DFT results

Crystal; Symmetry; Case; Functional; Remark; Result
hexagonal LaNiGa; #194; -; MS0; doubtful: it includes the strain energy of another functional's geometry; formation enthalpy -0.51 eV/atom
tetragonal CuTi₄InSe₈; #119; neutral vacancy on the Se sublattice (V_Se) (next to 1 In and 3 Ti), relative to the pure elements, supercell of 28 atoms; PBEsol; -; E_f 2.16 eV
tetragonal BaAgSb; #109; -; HSE06; doubtful: it includes the strain energy of another functional's geometry; formation enthalpy -0.88 eV/atom
CoNi2Al2; I4/mmm; (001) surface, 7.2 Å film; PBEsol; -; mean density of states in a window of roughly ±0.2 eV centred on EF 0.675 states/eV per atom
trigonal Ta₂NbC₃(10-10) surface; #164; d_slab = 10.9 Å; PBEsol+DMFT; -; "max. long-lived d moment (PM state) 0.078 μ_B; maximum instantaneous local moment of a d shell 1.655 μ_B; effective mass enhancement 1.014"
RhPt3Pd3; R-3; -; r2SCAN; -; "lattice constant a 7.308 Å; c-axis length 13.51 Å"
Ti2ZnAl3; Cmmm; (100) surface, 5.8 Å film; vdW-DF3-opt1; -; mean density of states in a window of roughly ±0.2 eV centred on EF 0.827 states/eV per atom
FrLuSe₂; -; (11-20) film, around 8 Å in thickness, indices relative to the ordered structure's axes, outermost Fr exchanged for Rb; PBEsol; -; EA 2.47 eV